Simulation summary

formula, space group, system, expt., functional, remark, result
triclinic CdGe₂O₅ (010), No. 2, 9.9 Å slab, -, HSEsol, -, theoretical band gap 3.2 eV
orthorhombic AlHf₃P, No. 63, -, -, HSE, -, density of states within about 0.4 eV of the Fermi level 0.488 states/eV per atom
triclinic Al₄In₄S₇I, No. 1, dopant pair: middle, -, r²SCAN, doubtful: it includes the strain energy of another functional's geometry, interaction energy of the pair (negative for attraction) 0.453 eV
LaAgOSe, P4/nmm, -, -, r2SCAN+D3(BJ)-ATM, -, formation energy -2.2 eV/atom
LaTaN2O, P21/m, -, "LaTaN2O (perovskite): optical gap = 2.0 eV (powder, from absorption onset wavelength, diffuse reflectance)", TM, -, theoretical band gap 2.1 eV
orthorhombic ZnNi₂Ca₂, No. 71, "neutral Ca(Zn) defect, 40 atoms/cell", -, vdW-DF2, -, density of states within about 0.4 eV of the Fermi level 0.515 states/eV per atom
Co3Cu2Al8, Cmmm, "(110) surface, 19.6 Å film", -, r²SCAN, -, mean distance to the nearest neighbour 2.410 Å; distance between the film's outermost nuclei 17.97 Å; shortest distance between two atoms 2.324 Å
Y5ZrN6, C2/m, -, -, r²SCAN, -, lattice constant a 5.917 Å; lattice constant b 10.25 Å; lattice constant c 5.915 Å
rhombohedral ordered AlP₀.₅As₀.₅, No. 166, "neutral As(P) defect, 32-atom host supercell, chemical potentials taken from the elemental phases", -, rMS-RPBEl, doubtful: it includes the strain energy of another functional's geometry, formation energy 0.3 eV
tetragonal Cu₂ScSi₂, No. 139, "neutral Va(Sc) defect, 25-atom host supercell, chemical potentials taken from the elemental phases", -, r²SCAN, -, formation energy 3.8 eV
orthorhombic Ga₂InN₂As (100), No. 44, 6.9 Å slab, -, HSE, doubtful, electron affinity 4.3 eV
orthorhombic Bi₄Se₃O₄, No. 38, -, -, SevenNet-l3i5 (machine-learned potential), -, volume 20 Å³/atom
rhombohedral VHf₂S₆, No. 148, "free-standing 2D crystal, 1 layer thick", -, HISS, -, net magnetic moment 0.1 μB/atom
Sr2Ag3AlSn4, P-4m2, "neutral Ag-on-Sn antisite (site 1 of 3), 30-atom cell, from the pure elements", -, r²SCAN, doubtful, formation energy 0.4 eV
rhombohedral tantalum disulfide, No. 166, "Mn(Ta) defect, 1-in-8 replacement", -, r2SCAN+rVV10, -, lattice constant a 3.395 Å; lattice constant c 35.74 Å; mean distance from the doped site to its 6 nearest neighbours 2.445 Å; change in volume per atom 0.482 %
orthorhombic silicon dichloride, No. 62, -, -, r2SCAN+D3(BJ), -, lattice constant a 6.537 Å; lattice constant b 3.958 Å; lattice constant c 12.76 Å
tetragonal AlMg₂NaSe₄ (100), No. 121, 6.3 Å slab, -, HSE, -, surface energy 0.6 J/m2
ScPtZn, Cmcm, "neutral Zn interstitial, 36-atom cell, from the pure elements", -, r²SCAN, -, formation energy 1.5 eV
CuAu-ordered CuInS2, P-4m2, "P substituting for S, 1 in 16", -, HSE, doubtful: it includes the strain energy of another functional's geometry, substitution energy 1.9 eV
orthorhombic SnAu₆In₂Sb, No. 25, -, -, MS-B86bl, -, theoretical band gap 0.0 eV
tetragonal Ir₄Fe₅, No. 139, -, -, GGA-PBEsol, -, volume 12 Å³/atom
rhombohedral InSbO₃, No. 148, -, -, PBEsol+D3, -, hole mass (harmonic mean over directions) 2.067 m_e
orthorhombic RhZr₃N (110), No. 63, 12.5 Å slab, -, GGA-PBEsol, -, density of states within about 0.2 eV of the Fermi level 0.765 states/eV per atom
LiNbO3-type lithium tantalate, -, "Se(O) defect, 1-in-24 replacement", -, HSE, -, substitution energy 5.7 eV
monoclinic Ag₅Pd₂, No. 15, -, -, GGA-PBEsol, -, bulk modulus 140 GPa
Bi2Ge3O9, P63/m, "Ag substituting for Bi, 1 in 4", -, HSE, -, substitution energy 5.9 eV
triclinic Ru₇Ba₂O₁₈, No. 2, "Ge(O) defect (site 3 of 9), 1-in-18 replacement", -, MACE-MPA-0 (machine-learned potential), -, substitution energy 2.3 eV
tetragonal Be₂SrN₂ (100), No. 140, 8.4 Å slab, -, HSE12, -, ionization energy 5.2 eV
cubic palladium diselenide, -, "Ti(Pd) defect, 1-in-8 replacement", -, HSE, -, density of states within about 0.4 eV of the Fermi level 0.482 states/eV per atom
TiMnRhCo, F-43m, -, -, r²SCAN, -, net magnetic moment 1.2 μB/atom
orthorhombic MoHfSi, No. 62, "neutral Cᵢ defect, 24-atom host supercell, chemical potentials taken from the elemental phases", -, PET-OMat-S (machine-learned potential), -, formation energy 1.1 eV
monoclinic Cd₃PbSe₂S₂, No. 8, -, -, GLLB-SC, -, theoretical band gap 2.4 eV